Computed values

1. an extra In atom in amorphous Ru80P20, relaxed from the largest voids, mean over sites: r2SCAN (remark: a learned potential made the glass) electrons lost by In at the lowest-barrier hop's transition state (Bader analysis) 0.68 e, atomic volume of In from Bader analysis, saddle point of the easiest hop 15.0 Å³, magnetic moment of In at the easiest hop's saddle 0 μ_B, closest-atom distance from In at the transition state of the lowest-barrier diffusion hop 2.57 Å
2. amorphous InGa3Zn2O8 capped with amorphous HfO2, Hf atom (bonded to 6 O at 2.04 to 2.24 Å; 3.4 Å from the defect's centre; at the interface) at an O vacancy with added N (charge +3; spin moment 2 μB; 0.1 Å into the amorphous HfO2 from the interface) in a stack: r²SCAN ΔSCF on HSE06 geometries (remark: atoms' shifts narrowly missed their lab check; one small model of the interface; the mean of any spin-split line; includes a wider rearrangement of the stack; atoms move off their sites; the frozen core made Hf's shifts 21% too large in test molecules) Hf 4f binding energy shift relative to the average inside the defect-free amorphous HfO2 0.29 eV
3. bare Al(111), Cl atom (in Cl2HSi; bonded to Si) of reacted SiHCl3 (split into Cl2HSi (on Al) and Cl (on Al)), coverage 0.91 per nm²: r²SCAN ΔSCF on r²SCAN+rVV10 geometries (remark: not checked against measurements; other products may be lower) ΔBE(Cl 2p3/2) vs. Cl bonded to Si in SiHCl3(g) (adsorbate-free surface work function Φ added) -3.21 eV, Cl 2p3/2 BE shift, initial-state part (adsorbate-free surface WF added, reference: Cl bonded to Si in gas-phase SiHCl3) -0.89 eV, Cl 2p3/2 BE shift due to final-state effects, referenced to Cl bound to Si in SiHCl3 vapor (WF of the adsorbate-free surface added to the BE) -2.32 eV
4. zinc blende CdTe [F-43m, no. 216], ruthenium substituting for cadmium (Ru_Cd), net spin 3 μB at charge +1 and 4 μB at charge 0, in a metastable form at charge +1: HISS (remark: a lower electronic state was found; one charge would lose its carrier to a band; from an extrapolated curve; such barriers missed their lab check, and real ones can be far lower) classical barrier to hole trapping by the defect in charge state 0, from configuration-coordinate curves 0.06 eV, Marcus barrier for hole capture in charge state 0 0.06 eV
5. reactant complex (RC) for the ligand-exchange reaction ScH2Br + BH3 → ScH3 + BH2Br in the gas phase, singlet: r²SCAN-D4//ωB97X-D3(BJ) (remark: not checked against measurements) H_rel (298 K, separated reactants as zero) -263.4 kJ/mol
6. reaction Al(N(CH3)2)(iPr-amd)* → Al(N(CH3)2)* + iPr-amd* on Al-terminated Ni2Al3(10-11), iPr-amd: N,N'-diisopropylacetamidinate: harmonic transition-state theory on r²SCAN+rVV10//rev-vdW-DF2 (remark: the same calculation in rev-vdW-DF2 missed its lab check on barriers; a much lower path may exist; DFT didn't follow the whole path) log10 k_fwd (s⁻¹) at 200 °C -3.3, log10 k_fwd (s⁻¹) at 300 °C -0.4, log10 k_fwd (s⁻¹) at 400 °C 1.6, log10(k_rev/s⁻¹) at 300 °C, per site at unit coverages -2.9
7. interfacial Sb in the Cu(111)/Ti-TiN(111) coincidence interface (Ti-terminated TiN), one solute atom per 0.66 nm², matched at 4:3 surface cells, rotated by 30°, TiN strained by -2.4% and -2.4%: PBEsol (remark: the same calculation in r2SCAN missed its lab check; an idealized interface, with no sites tried inside the TiN; the conductor would break within itself first) Rice-Wang embrittlement energy per solute atom, signed negative for embrittlers and positive for cohesion enhancers, solute ending up on the TiN fracture surface -1.83 eV
8. monoclinic ZrO2(-111) hydroxylated to 4.5 bridged OH groups/nm², O atom (in C11H19O2; bonded to C, and to Zr of the surface; accepting an H bond from O; one of 2 alike) of reacted 2,2,6,6-tetramethyl-3,5-heptanedione (enol) (split into C11H19O2 (on Zr) and H (on O)), coverage 0.56 per nm²: HSE06 ΔSCF on r²SCAN+rVV10 geometries (remark: not checked against measurements; other products may be lower) core-level O 1s binding-energy shift (relative to O bonded to C in gaseous Hthd) -0.69 eV
9. CH3-passivated Si(111) with one CH3 per outermost Si atom, etch step (*Si)3Si(CH3) + HF(g) + HF(g) → (*Si)3SiF + CH4(g) + HF(g) (HF replacing CH3, with a second HF as the proton's relay), 1.15 nm² cell: r²SCAN+rVV10 newly formed Si–F bond distance in the product state 1.64 Å
10. gas-phase dissociative ionization e⁻ + Nb(SiMe3)F4 → Nb(SiMe3)F3 + F⁺ + 2 e⁻: B2GP-PLYP-D3(BJ)//ωB97X-D3(BJ) (remark: not checked against measurements) 0 K thermochemical limit for the reaction 22.76 eV
11. polar orthorhombic (Pca21) Hf0.75Zr0.25O2 with Y on 12.5% of the cation sites and compensating vacancies on 3.12% of the O sites, stress-free, one quasi-random Hf21Zr7Y4O62 cell: LDA (remark: not checked against measurements) direction-averaged optical permittivity 5.07
12. gaseous 1,2,4-triazole, C atom (bonded to H and 2 N; C-N 1.32 to 1.34 Å), isolated molecule: CCSD(T) with a fixed core hole on r²SCAN+rVV10 geometries C 1s BE shift from C with 4 bonded H neighbors in CH4 vapor 2.01 eV
13. a Si dangling bond (backed by three N) near the interface of Si3N4 on GaN(1-100), 5.0 Å into the amorphous Si3N4 from interface 2: HISS (remark: one site in one model; the same calculation in HSE06 missed its lab check) thermodynamic charge transition level ε(+1/-1) referenced to the GaN valence band maximum 3.85 eV
14. pre-reaction complex of the gas-phase protolysis Hf(CH3O)(NH2)3 + NH3 → Hf(NH2)4 + CH3OH, singlet: r²SCAN-D4//ωB97X-D3(BJ) (remark: not checked against measurements) H_rel (298 K, separated reactants as zero) -52.6 kJ/mol
15. amorphous Ga-Zn-O with Ga:Zn = 1:2, O atom (neighbours Ga at 1.87 Å (which has 4 O), Zn at 1.99 Å (4 O), Zn at 2.12 Å (4 O), Zn at 2.16 Å (4 O)), defect-free, quenched sample 1, 1 eV broadening, energy scale calibrated to ZnO's measured peak: r²SCAN with half a core hole (remark: such values missed their lab check; a learned potential made the glass) X-ray absorption onset E_onset at the O K edge (0.25 Mb criterion) 532.58 eV, O K-edge XAS centroid (528–548 eV) 538.49 eV, O K-edge XAS peak position (1st of 2 peaks) 534.9 eV, E_peak (O K-edge XAS, 2nd of 2 peaks) 543.6 eV
16. Cu2Al3 [P-3m1], interstitial N next to a vacancy of Al, vacancy on the 2d Al site, in a hole beside the vacant site: r²SCAN + defect scattering theory (remark: not checked against measurements; only metastable, as the same atoms are lower as a pair) orientationally averaged specific residual resistivity (dilute limit) 37.5 μΩ cm per at.%, a-axis residual resistivity per atomic percent in the dilute limit 33.9 μΩ cm per at.%, Δρ_0,c per at.% in the dilute limit 44.7 μΩ cm per at.%